Calculated properties

formula; case; method; remark; d_min(C–Rh), adsorbate C to surface Rh [angstrom]; longest C-C bond length in the adsorbate [angstrom]; d(C–H) in the adsorbate [angstrom]
adsorbed CCHCHC on Rh(211) with preadsorbed O at 16.9 atoms/nm²; simulation cell of 1.07 nm² in the surface plane; rev-vdW-DF2; "the surface itself rearranges; the layer rearranges into a higher form than its reference, and a lower one may exist; an adsorbed state may be short-lived; the layer has a lower arrangement that the search missed; may include a further rebuilding of the surface; the layer is metastable"; 1.96; 1.45; 1.09